tetragonal Ga2CS in #122, -3.6% biaxial strain parallel to (100) / r2SCAN meta-GGA (remark: doubtful: two programs disagree under PBEsol) / c-axis lattice parameter: 9.457 angstrom / average nearest-neighbor distance: 2.057 angstrom / minimum first-shell coordination distance d_min of C: 1.949 angstrom / longest center-to-vertex distance in the C coordination polyhedron: 1.953 angstrom
trigonal TiMoHfC3 in #156 / r2SCAN meta-GGA (remark: doubtful: two programs disagree under PBEsol) / c-axis lattice parameter: 15.62 angstrom
tetragonal Ba2CuAuO4 in #123, -2% biaxial strain parallel to (100) / GGA-PBEsol / c-axis lattice parameter: 8.942 angstrom / density ρ: 7.754 g/cc / average nearest-neighbor distance: 2.114 angstrom / minimum first-shell coordination distance d_min of Cu: 1.862 angstrom / longest center-to-vertex distance in the Cu coordination polyhedron: 1.926 angstrom / strain perpendicular to the (100) plane: 1.388 %
rhombohedral B4N2PAs in #160, uniaxially strained by +2.4% along [11-20] / r2SCAN meta-GGA / c-axis lattice parameter: 28.96 angstrom / density ρ: 3.923 g/cc / average nearest-neighbor distance: 1.700 angstrom / minimum first-shell coordination distance d_min of As: 1.906 angstrom / longest center-to-vertex distance in the As coordination polyhedron: 2.052 angstrom / mean strain normal to the load axis: -0.458 %
2H-TaS2 in P63/mmc, +1.5% uniaxial strain along [11-20] / r²SCAN+D3(BJ) / c-axis lattice parameter: 12.09 angstrom / density ρ: 6.988 g/cc / average nearest-neighbor distance: 2.460 angstrom / minimum first-shell coordination distance d_min of S: 2.460 angstrom / longest center-to-vertex distance in the S coordination polyhedron: 2.475 angstrom / mean strain normal to the load axis: -0.333 % [expt.: unstrained TaS2 (2s, P63/mmc): a = 3.315, c = 12.1 Å; unstrained TaS2 (hexagonal, P63/mmc): density = 6.86 g/cm³]
Zr2CS MAX phase in P63/mmc, +1.5% biaxial strain in the (10-10) plane / r2SCAN meta-GGA / c-axis lattice parameter: 12.38 angstrom / density ρ: 5.937 g/cc / average nearest-neighbor distance: 2.418 angstrom / minimum first-shell coordination distance d_min of Zr: 2.320 angstrom / longest center-to-vertex distance in the Zr coordination polyhedron: 2.347 angstrom / strain perpendicular to the (10-10) plane: -0.883 % [expt.: unstrained Zr2CS (P63/mmc): density = 6.2 g/cm³ (theoretical density from lattice parameters); unstrained Zr2CS (hexagonal, P63/mmc): a = 3.4, c = 12.11 Å]
rhombohedral RbCrS2 in #160, -1% biaxial strain parallel to (10-10) / HSE06 hybrid DFT / c-axis lattice parameter: 22.09 angstrom / density ρ: 3.926 g/cc / average nearest-neighbor distance: 2.634 angstrom / minimum first-shell coordination distance d_min of S: 2.446 angstrom / longest center-to-vertex distance in the S coordination polyhedron: 2.463 angstrom / strain perpendicular to the (10-10) plane: 0.575 %
trigonal AlInWO6 in #149, -2% biaxial strain parallel to (10-10) / r2SCAN meta-GGA / c-axis lattice parameter: 4.276 angstrom / density ρ: 7.588 g/cc / average nearest-neighbor distance: 1.926 angstrom / minimum first-shell coordination distance d_min of O: 1.890 angstrom / longest center-to-vertex distance in the O coordination polyhedron: 2.135 angstrom / strain perpendicular to the (10-10) plane: 1.648 %
trigonal ordered AlAs0.5Sb0.5 in #156, -3.6% biaxial strain parallel to (10-10) / GGA-PBEsol / c-axis lattice parameter: 6.641 angstrom / density ρ: 4.190 g/cc / average nearest-neighbor distance: 2.476 angstrom / minimum first-shell coordination distance d_min of Sb: 2.579 angstrom / longest center-to-vertex distance in the Sb coordination polyhedron: 2.611 angstrom / strain perpendicular to the (10-10) plane: 2.728 %
rhombohedral Lu2BiSbO6 in #146, +1% biaxial strain parallel to (0001) / GGA-PBEsol (remark: doubtful) / c-axis lattice parameter: 14.92 angstrom / strain perpendicular to the (0001) plane: -0.036 %
rhombohedral ordered Cd0.75Hg0.25S0.5Se0.5 in #160, +3% biaxial strain parallel to (10-10) / r2SCAN meta-GGA / c-axis lattice parameter: 42.94 angstrom / density ρ: 5.645 g/cc / average nearest-neighbor distance: 2.609 angstrom / minimum first-shell coordination distance d_min of Cd: 2.575 angstrom / longest center-to-vertex distance in the Cd coordination polyhedron: 2.696 angstrom / strain perpendicular to the (10-10) plane: -3.292 %
hexagonal ordered RbAgSe0.5Te0.5 in #187, -2% biaxial strain parallel to (10-10) / HSE06 hybrid DFT / c-axis lattice parameter: 10.01 angstrom / density ρ: 5.151 g/cc / average nearest-neighbor distance: 3.004 angstrom / minimum first-shell coordination distance d_min of Se: 2.700 angstrom / longest center-to-vertex distance in the Se coordination polyhedron: 2.737 angstrom / strain perpendicular to the (10-10) plane: 1.194 %